Simulation summary

gaseous AlH2Cl, name: chlorodihydridoaluminium
functional: binary-encounter-Bethe (BEB) theory on Hartree-Fock orbitals with an ωB97M-V threshold
remark: this method missed its lab check
maximum total EI cross section: 6.98 Å²

decomposition of CH3CH(CH3)OH* to CH3CH(CH2)OH* + H* over Rh(111) in the presence of coadsorbed cyclopentadienyl (Cp) at 1.9 nm⁻², 1.57 nm² cell
functional: harmonic transition-state theory on RPBE//rev-vdW-DF2
remark: may be too fast, as any rise to the separated fragments isn't counted; the reactant is unbound in this method, so this means little
log10(k_f/s⁻¹) at 200 °C: 1.1
log10(k_f/s⁻¹) at 300 °C: 3.1
log10(k_f/s⁻¹) at 400 °C: 4.5

the gas-phase dissociative electron attachment e⁻ + Nb(NtBu)(OH) → Nb(NtBu)⁻ + OH
functional: CCSD(T)//ωB97X-D3(BJ)
remark: not checked against measurements; a ground state's spin is unsure; spin-contaminated
thermodynamic threshold (T = 0 K): 3.84 eV

Cu(111) with no preadsorbed species, band of the bend of CH bonded to two C and Ru (the 5th highest in wavenumber of 6 such; 2 modes per cell) at the reacting site after the step RuCp2 → Ru(C5H5)* + C5H5*, 0.9 nm² cell
functional: GGA-PBEsol
remark: such values missed their lab check in r2SCAN+rVV10; the product may have lower forms
mean harmonic wavenumber weighted by IR intensity: 853 cm⁻¹

trigonal divanadium nitride (V2N) (No. 162), Pt diffusion by exchange with a vacancy, on V's site, paired with a vacancy of V
functional: optB86b-vdW on r²SCAN geometries
remark: not checked against measurements; activation energies built on it missed their lab check
E_m in the (001) plane: 2.64 eV
upper-bound activation energy for migration in three dimensions: 2.78 eV
highest saddle-point energy for solute jumps, relative to the most stable solute–vacancy pair: 1.30 eV

α-cristobalite SiO2(101) with 4.9 single silanols per nm², band of the antisymmetric C-H stretch of CH3 bonded to Al (6 modes per cell) at the reacting site after the step O-SiMe3* + [AlMe2(OiPr)]2 → O-Al2Me3(OiPr)2* + SiMe4 (earlier: SiMe3(NMe2) binds at O-H and loses NMe2 as HNMe2), 1.6 nm² cell
functional: rev-vdW-DF2
remark: the product may have lower forms
bond length averaged over the stretching bonds: 1.105 Å

a-In-Zn-O (cation ratio In:Zn = 5:1), O atom (bonded to 3 In and 1 Zn at 2.07 to 2.27 Å), defect-free, quenched sample 3
functional: LAK on r²SCAN geometries
remark: such values missed their lab check; a learned potential made the glass
¹⁷O quadrupolar coupling constant C_Q: 2.35 MHz

Si at the Σ5 (310)[001] symmetric tilt grain boundary in bcc W, interstitial, 1.26 solute atoms per nm²
functional: PBEsol + Landauer transport
remark: the same calculation in r2SCAN missed its lab check on pure metals' clean boundaries; may not be converged
increase in resistance-area product over the clean boundary: 0.010 fΩ m²
area-specific resistance: 1.03 fΩ m²
mean reflection coefficient for electrons: 49.6 %
Landauer conductance divided by cross-sectional area: 0.4799 ×10¹⁵ S/m²

amorphous InGaZnO_x (In/Ga/Zn molar ratio 2/1/3), Zn atom (bonded to 4 O; 3.96 Å from the defect) at interstitial H (charge +1; as a hydroxyl; nearest metals In at 2.7 Å, In at 2.8 Å, Zn at 2.8 Å, Zn at 2.8 Å and Ga at 3.1 Å)
functional: r²SCAN
remark: not checked against measurements; a learned potential made the glass; includes a lasting rearrangement of the glass; without the cell's charged background, about 0.2 eV higher per unit of positive charge; with the core hole its sign may differ
Zn 1s BE shift (initial state only) vs. mean Zn BE of the defect-free film: -0.58 eV
Zn 1s binding energy shift in the initial-state approximation, relative to the same atom without the defect: -0.03 eV

Al-decorated O vacancy (2 adjacent Hf replaced with 2 Al) in the vicinity of the a-HfO2-on-a-InGaZnO4 interface, 0.0 Å into the amorphous HfO2 from interface 1
functional: HSE
remark: one site in one model; the defect moves or rebonds away from this site
spin-only total magnetic moment of the supercell, charge state +1: 1 μ_B
largest Hirshfeld-projected spin on any one atom, an O atom, charge state +1: 0.65 μ_B

a-In-Zn-O (cation ratio In:Zn = 1:3), O atom (bonded to 1 In and 3 Zn; 3.32 Å from the defect) at interstitial H (charge +1; as a hydroxyl; nearest metals Zn at 2.3 Å, Zn at 2.4 Å, In at 2.7 Å, Zn at 2.9 Å and Zn at 3.2 Å)
functional: r²SCAN
remark: such values missed their lab check; a learned potential made the glass; includes a lasting rearrangement of the glass
¹⁷O quadrupolar coupling constant C_Q: -2.44 MHz
η_Q: 0.53

an O vacancy with added H near the interface of amorphous Al2O3 on SnO(001), 1.1 Å into the amorphous Al2O3 from interface 1
functional: HISS
remark: one site in one model; shallow levels aren't counted; a nearby site is lower; a lower state of another sort isn't counted
defect charge q stable over the whole SnO bandgap: 1 e

bare Ag(111), ordered monolayer of the phosphonic acid C12H24F3O3P (R-PO(OH)2 → RPO3H* + ½ H2, R = 12,12,12-trifluorododecyl), 3.97 molecules per nm², 2 per cell
functional: r²SCAN+rVV10 on rev-vdW-DF2 geometries
remark: this kind of calculation missed its lab check; such changes were mostly too negative
ΔWF upon coating: 0.69 eV

Si4O5N2 in non-crystalline form, reaction Si-O + H2 → Si-H + H-O of one molecule with one Si-O bond, at one 1.63 Å bond picked as typical, with the attacked Si bonded to 2 O and 2 N, and the leaving O to 2 Si at an angle of 152° to the bond
functional: PBE0-D3(BJ) on r²SCAN+rVV10 geometries
remark: barely checked against measurements; a learned potential made the glass; probably about 0.2 eV too low, to judge by coupled cluster on molecules; the highest of 2 saddles
TS energy (relative to the isolated molecule and bare glass): 2.63 eV
E_TS − E(lowest state of the molecule beside the bond): 2.80 eV

HCHO(a) → HCO(a) + H(a) on the Ru(0001) surface with a preadsorbed oxygen density of 11.8 atoms/nm², 1.02 nm² cell
functional: harmonic transition-state theory on rev-vdW-DF2
remark: this method missed its lab check on clean surfaces' barriers; the barrier may be too high, as the path starts above the reactants' lowest state; any barrier to entering the layer is left out
log10(reaction probability per collision from the gas) at 300 °C, site blocking by the layer ignored: -5.0

a-In-Zn-O (cation ratio In:Zn = 2:1), O atom (bonded to 2 In and 1 Zn; to 2 In and 2 Zn without the defect; 3.06 Å from the defect) at an O vacancy holding one H (charge +1; as H on metal; the missing O was bonded to 3 In and 1 Zn; nearest metals In at 1.9 Å, In at 2.3 Å, In at 2.3 Å, Zn at 2.7 Å and In at 3.3 Å)
functional: r²SCAN
remark: not checked against measurements; a learned potential made the glass; without the cell's charged background, about 0.2 eV higher per unit of positive charge; with the core hole its sign may differ
O 1s BE shift (initial state only) vs. mean O BE of the defect-free film: -0.37 eV
O 1s binding energy shift in the initial-state approximation, relative to the same atom without the defect: -0.29 eV